1. C18H8N4O2 in C2/m, monoclinic, at 2 GPa: HSE06+D3 calculated band gap E_g 2.67 eV
2. bismuth sesquioxide (Bi2O3) in P-421c, tetragonal: DD-r2SCANH calculated band gap E_g 2.98 eV [experimental value: band gap 2.58 eV (β, tetragonal)]
3. C16H12Te2 in P21/c, monoclinic: DD-r2SCANH calculated band gap E_g 2.49 eV
4. MgCu2SnS4 in I-42m: PBEsol0 calculated band gap E_g 2.11 eV [experimental value: band gap 1.6 eV]
5. Sr2In6Si in P-3m1: AM05 calculated band gap E_g 0.00 eV
6. ordered LaTe0.5S0.5 in R-3m, rhombohedral: HSE06 calculated band gap E_g 0.00 eV
7. Co1 Ni1 Pd1 Si6 in P3m1, trigonal: OFR2 calculated band gap E_g 0.00 eV
8. Ca2Sn3O8 in C2/m: HSE06 calculated band gap E_g 4.27 eV
9. C7H6Cl4N2O2 in Cc, monoclinic, at 8 GPa: DSH calculated band gap E_g 5.00 eV
10. β-SnSe in Cmcm, +2% uniaxial strain along [001], other dimensions held: LDA calculated band gap E_g 0.24 eV [experimental value: unstrained SnSe (orthorhombic, Pnma): band gap 0.9 eV]
11. Cd2 In1 Sn1 in P21/m, monoclinic: HSE06 calculated band gap E_g 0.00 eV
12. Ba5 Mg1 in P-62m, hexagonal: HISS calculated band gap E_g 0.00 eV
13. Al1 Cu3 S4 in I-42m, tetragonal: HSE06 calculated band gap E_g 0.00 eV
14. Cu1 Ge1 P3 Si1 in Cm, monoclinic, -1.5% biaxial strain in the (100) plane: HSE06 calculated band gap E_g 0.00 eV
15. C4 F6 in R-3m, rhombohedral, at 6 GPa: HSE06+D3 calculated band gap E_g 7.37 eV
16. Cu1 V2 in Fmmm, orthorhombic, +0.8% biaxial strain in the (001) plane: PBEsol calculated band gap E_g 0.00 eV
17. Ga2 N8 Sc3 Y3 in R3m, rhombohedral: HSE06 calculated band gap E_g 1.31 eV
18. Mo1 Nb1 Pt2 Si6 W1 in P1, triclinic: HSE06 calculated band gap E_g 0.00 eV
19. In1 Pd2 Pt6 in Imm2, orthorhombic, +1.5% biaxial strain in the (100) plane: HSE06 calculated band gap E_g 0.00 eV
20. Co6 Si5 Ti1 in Cmmm, orthorhombic: HSEsol calculated band gap E_g 0.00 eV
21. SeTe in C2/m, +2% biaxial strain in the (001) plane: HSE06+D3(BJ) calculated band gap E_g 0.00 eV [experimental value: unstrained Se0.5Te0.5 (alloy, P3121): optical gap 0.75 eV (approximate, nominal composition, optical absorption)]
22. Ag1 Pd1 Sn1 in P4/nmm, tetragonal: HSE06 calculated band gap E_g 0.00 eV
23. Au1 La1 Sb2 Zn1 in P3m1, trigonal: LDA calculated band gap E_g 0.00 eV
24. Al1 In4 Mg2 Sn4 Zn1 in I222, orthorhombic: mBEEF calculated band gap E_g 0.00 eV
25. Ba2 O6 Sn1 Ti1 in Fm-3m, cubic: r2SCAN0 calculated band gap E_g 5.66 eV
26. Hg1 Pb4 Se1 Te4 in I4/mmm, tetragonal: HSE06 calculated band gap E_g 0.47 eV
27. Al1 B2 V2 in Cmmm, orthorhombic, on the lattice of Mn2AlB2: PBEsol+SOC calculated band gap E_g 0.00 eV
28. Ni1 O1 Zr3 in Cmcm, orthorhombic: LDA calculated band gap E_g 0.00 eV
29. lithium metaarsenite (LiAsO2) in P4/nmm, tetragonal: DD-PBE0 calculated band gap E_g 1.29 eV
30. Lu1 Se4 Ta1 in P2/c, monoclinic, at 1 GPa: HSE06 calculated band gap E_g 1.14 eV
31. Fe1 Mn4 Ni4 Pt1 in P4/m, tetragonal: HISS (remark: doubtful: it relaxed to a cell whose proportions differ from the given one's by over 8%) calculated band gap E_g 0.00 eV
32. Au2 Ni5 Sb1 in I4/mmm, tetragonal, on the lattice of Ni5Mn2Sb: HSE06 calculated band gap E_g 0.00 eV